DFT results

beta-gallia (C2/m, #12), V_Ga center, gallium site having 4 oxygen neighbours, mean distance 1.84 Å, excess of spin-up over spin-down worth 2 μB at charge +1 and 1 μB at charge 0 / HSE06 + one-dimensional multiphonon theory (remark: the same atoms are lower as another defect; one charge is never the lowest (negative U); from an extrapolated curve; other routes probably dominate; such values missed their lab check badly, and real capture can be far faster) / direct multiphonon capture cross-section at 300 K (electron capture at charge +1): 4.2e-18 cm² / direct multiphonon capture cross-section at 150 K (electron capture at charge +1): 1.7e-18 cm² / direct multiphonon capture cross-section at 450 K (electron capture at charge +1): 1.1e-17 cm² / direct multiphonon capture coefficient at 300 K (electron capture at charge +1): 9.5e-11 cm³/s / activation energy of the capture cross-section near 300 K (electron capture at charge +1): 0.06 eV
ferroelectric orthorhombic hafnium dioxide, V_O center, oxygen site having 4 hafnium neighbours, mean distance 2.18 Å, excess of spin-up over spin-down worth 1 μB at charge -1 and 0 μB at charge -2 / HSE06 + one-dimensional multiphonon theory (remark: such values missed their lab check badly, and real capture can be far faster) / direct multiphonon capture cross-section at 300 K (electron capture at charge -1): 2.2e-17 cm² / direct multiphonon capture cross-section at 150 K (electron capture at charge -1): 6.6e-18 cm² / direct multiphonon capture cross-section at 450 K (electron capture at charge -1): 3.5e-17 cm² / direct multiphonon capture coefficient at 300 K (electron capture at charge -1): 1.8e-10 cm³/s / activation energy of the capture cross-section near 300 K (electron capture at charge -1): 0.03 eV
β-trisilicon tetranitride (P6_3/m, #176), Cd_Si center, spin magnetic moments of 2 and 1 μB in charge states 0 and -1, respectively / HSE06 + one-dimensional multiphonon theory (remark: the spin is unsure; from an extrapolated curve; near or past the s-wave limit, so it only shows fast capture; such values missed their lab check badly, and real capture can be far faster) / direct multiphonon capture cross-section at 300 K (hole capture at charge -1): 1.4e-12 cm² / direct multiphonon capture cross-section at 150 K (hole capture at charge -1): 2.8e-12 cm² / direct multiphonon capture cross-section at 450 K (hole capture at charge -1): 9.7e-13 cm² / direct multiphonon capture coefficient at 300 K (hole capture at charge -1): 1.6e-05 cm³/s / activation energy of the capture cross-section near 300 K (hole capture at charge -1): -0.02 eV
4H-carborundum, C_i center, spin magnetic moments of 1 and 0 μB in charge states -1 and -2, respectively / DD-r2SCAN + one-dimensional multiphonon theory with HSE06 coupling (remark: such values missed their lab check badly, and real capture can be far faster) / direct multiphonon capture cross-section at 300 K (electron capture at charge -1): 1.2e-16 cm²
zinc-blende GaAs (F-43m), vacancy of Ga, net spin 3 μB at charge 0 and 2 μB at charge -1 / HSE06 + one-dimensional multiphonon theory (remark: the spin is unsure; from an extrapolated curve; other routes probably dominate; such values missed their lab check badly, and real capture can be far faster) / direct multiphonon capture cross-section at 300 K (electron capture at charge 0): 2.5e-24 cm² / direct multiphonon capture cross-section at 450 K (electron capture at charge 0): 4.8e-22 cm² / direct multiphonon capture coefficient at 300 K (electron capture at charge 0): 1.2e-16 cm³/s
α-quartz SiO2 (P3221), C on O's site, net spin 1 μB at charge +1 and 2 μB at charge 0, in a metastable form at charge +1 / HISS + one-dimensional multiphonon theory with HSE06 coupling (remark: one charge is never the lowest (negative U); such values missed their lab check badly, and real capture can be far faster) / direct multiphonon capture cross-section at 300 K (hole capture at charge 0): 2.1e-17 cm²
gallium(III) nitride (GaN), Ni_Ga center, spin magnetic moments of 3 and 2 μB in charge states 0 and -1, respectively / HISS + one-dimensional multiphonon theory with HSE06 coupling (remark: from an extrapolated curve; other routes probably dominate; such values missed their lab check badly, and real capture can be far faster) / direct multiphonon capture cross-section at 300 K (hole capture at charge -1): 2.2e-17 cm²
α-aluminium oxide (R-3c, #167), Au_i center, total magnetic moment 0 μB for q = +3 and 1 μB for q = +2, metastable configuration at q = +2 / HSE06 + one-dimensional multiphonon theory (remark: the same atoms are lower as another defect; other routes probably dominate; the repulsion is overstated; such values missed their lab check badly, and real capture can be far faster) / direct multiphonon capture cross-section at 300 K (hole capture at charge +2): 2.3e-24 cm² / direct multiphonon capture cross-section at 450 K (hole capture at charge +2): 2.3e-23 cm² / direct multiphonon capture coefficient at 300 K (hole capture at charge +2): 1.9e-17 cm³/s / activation energy of the capture cross-section near 300 K (hole capture at charge +2): 0.15 eV
aluminium nitride (AlN), Zr_Al center, spin magnetic moments of 1 and 2 μB in charge states 0 and -1, respectively / r2SCAN + one-dimensional multiphonon theory with HSE06 coupling (remark: depends on where the coupling is taken; such values missed their lab check badly, and real capture can be far faster) / direct multiphonon capture cross-section at 300 K (electron capture at charge 0): 7.4e-19 cm²
zincblende Si0.5Ge0.5, vanadium at an interstitial site, alloy with ordered site occupancy, spin-only moment 2 μ_B at charge state +1, 1 μ_B at charge state 0, higher-energy metastable configuration at charge state +1 / r2SCAN + one-dimensional multiphonon theory with HSE06 coupling (remark: the spin is unsure; from an extrapolated curve; near or past the s-wave limit, so it only shows fast capture; such values missed their lab check badly, and real capture can be far faster) / direct multiphonon capture cross-section at 300 K (electron capture at charge +1): 4.2e-14 cm²
indium gallium zinc oxide (InGaZnO4) (P2/m, #10), Li_Zn–V_In complex, ordered cation arrangement, at the In site with 6 O nearest neighbours, mean distance 2.19 Å, net magnetization 1 μB in charge state -1 and 2 μB in charge state -2, metastable structure in charge state -1 / r2SCAN + one-dimensional multiphonon theory with HSE06 coupling (remark: may be a broken-symmetry spin state; one charge is never the lowest (negative U); from an extrapolated curve; such values missed their lab check badly, and real capture can be far faster) / direct multiphonon capture cross-section at 300 K (electron capture at charge -1): 1.6e-24 cm²
diamond cubic Si (Fd-3m), N on Si's site, net spin 1 μB at charge 0 and 0 μB at charge -1 / HISS + one-dimensional multiphonon theory with HSE06 coupling (remark: such values missed their lab check badly, and real capture can be far faster) / direct multiphonon capture cross-section at 300 K (electron capture at charge 0): 3.9e-14 cm²